Computed values

## monoclinic Be₄SiN₄ (Cm)
r2SCAN results
net spin moment: 0.00 μ_B/atom

## cubic W₄H₃(110) (I4̄3d)
r2SCAN results
surface energy γ: 0.48 J m-2

## trigonal AlNiBaSi₂ (P3̄m1)
r2SCAN results
density ρ: 4.59 g/cm³
signed distance to the hull of all other phases (positive above): 27 meV per atom
cohesive energy per atom: 4.45 eV atom⁻¹
total DOS at the Fermi energy: 0.29 per eV per atom

## monoclinic LiRbCl₂ (C2/c)
PBE0 results
net spin moment: 0.00 μ_B/atom

## tetragonal NbCrMnO₆ (P4₂nm)
r2SCAN+U results
net spin moment: 0.00 μ_B/atom

## orthorhombic Li₅BO₄ (Pbca)
HSE06 results
calculated min. direct gap: 7.60 eV

## monoclinic IrInFeS₅ (P2/m)
HSE06+D3 results
calculated min. direct gap: 1.27 eV
density ρ: 5.81 g/cm³

## YNiCoO4 (P21/c)
r2SCAN+U results
volume: 10.0 Å³ per atom

## tetragonal AuCsGeS₄(001) (P4₂/mnm)
r2SCAN results
E_vac − E_VBM: 4.69 eV

## cubic NiCo₇ (Fm3̄m)
r2SCAN results
maximum magnetic moment on an individual atom: 1.98 μ_B
magnetisation μ0M: 1.85 T
unsigned degree of spin polarisation at EF: 68 %
energy of the lowest non-ferromagnetic order relative to the ferromagnetic state: 117 meV per magnetic atom

## trigonal Bi₃GaAg₃Sc (P3m1)
PET-MAD, harmonic, on a structure that the potential relaxed and DFT didn't results
minimum optical mode frequency at Γ from a machine-learning force field (MLFF, imaginary modes negative): -8 cm^-1
highest zone-centre mode wavenumber from an ML force field neglecting LO/TO splitting: 247 cm^-1
MLIP-predicted frequency of the softest cell-doubling mode (negative for an unstable mode): -30 cm^-1
imaginary soft-mode frequency from an ML potential (most negative value, 0 if none): -30 cm^-1
highest phonon wavenumber calculated with a machine-learning force field: 247 cm^-1

## monoclinic Bi₂Te₂O₇ (C2/m)
r2SCAN results
K0: 34 GPa

## orthorhombic PtYGe (Pmmn)
r2SCAN results
volume: 19.4 Å³ per atom

## monoclinic GaCu₅Li₂Cs₄F₂₄ (P2/m)
r2SCAN+U results
formation energy from the elements: -2.32 eV atom⁻¹

## cubic HgSe₂(100) (Pa3̄)
r2SCAN+rVV10 results
WF: 4.91 eV

## tetragonal manganese silicide(110) (P4/mmm)
r2SCAN results
surface energy γ: 1.14 J m-2

## MoSe4 (P21)
r2SCAN+rVV10 results
formation energy from the elements: -0.42 eV atom⁻¹

## hexagonal V₃Se₄ (P6₃/m)
r2SCAN results
formation energy from the elements: -1.00 eV atom⁻¹

## triclinic Ni₂TeS₂ (P1)
r2SCAN+rVV10 results
density ρ: 5.68 g/cm³
signed distance to the hull of all other phases (positive above): 47 meV per atom
cohesive energy per atom: 4.08 eV atom⁻¹
total DOS at the Fermi energy: 0.42 per eV per atom

## wurtzite magnesium sulphide
r2SCAN+rVV10 results
density ρ: 2.08 g/cm³
cohesive energy per atom: 4.10 eV atom⁻¹
experiment: MgS (Fm-3m): cohesive energy 185 kcal/mol (298 K); MgS (cubic, Fm-3m): density 2.68 g/cm³ (theoretical density)

## Y2ScFe6Os3B6 (R-3m)
r2SCAN results
volume: 11.9 Å³ per atom

## triclinic SnAuBO₄ (P1)
r2SCAN+rVV10 results
formation energy from the elements: -1.68 eV atom⁻¹

## monoclinic InZnGeN₃ (Cc)
r2SCAN results
density ρ: 6.46 g/cm³
signed distance to the hull of all other phases (positive above): 46 meV per atom
cohesive energy per atom: 3.90 eV atom⁻¹

## cubic In₃Tl₄Co₃ (Im3̄m)
r2SCAN results
net spin moment: 0.00 μ_B/atom

## CuScO (P3)
r2SCAN results
density ρ: 5.24 g/cm³
signed distance to the hull of all other phases (positive above): 109 meV per atom
cohesive energy per atom: 5.72 eV atom⁻¹
total DOS at the Fermi energy: 0.29 per eV per atom

## CoRuO2(BO3) (Cc)
r2SCAN+U results
net spin moment: 0.00 μ_B/atom

## pyrite-type germanium oxide(221)
r2SCAN results
surface energy γ: 1.07 J m-2

## orthorhombic NFO (I2₁2₁2₁)
r2SCAN+U results
shear modulus: 75 GPa
modulus of elasticity in tension: 198 GPa
experiment: NiFe2O4 (Fd-3m): shear modulus 73.4 GPa (polycrystal, 298 K), Young's modulus 180 GPa

## Sb2Se2S (R-3m)
r2SCAN+rVV10 results
density ρ: 5.50 g/cm³
signed distance to the hull of all other phases (positive above): 24 meV per atom
cohesive energy per atom: 3.09 eV atom⁻¹

## orthorhombic GaBa₄LiSb₄ (Pban)
HSE06 with spin-orbit coupling results
calculated band gap: 0.71 eV

## CuZrSbO5 (Cc)
r2SCAN+rVV10 results
calculated min. direct gap: 0.19 eV

## tetragonal magnesium telluride (I4₁md)
r2SCAN+rVV10 results
formation energy from the elements: -0.62 eV atom⁻¹
experiment: MgTe (phase not stated): formation enthalpy -50 kcal/mol (298 K)